ordered Mo₀.₅W₀.₅F₅ (space group P-1) was studied in DFT (r2SCAN) (remark: doubtful: it includes the strain energy of another functional's geometry), where its ΔH_mix relative to MoF₅ (C2/c) and WF₅ (C2/c) equals -38.54 meV per atom.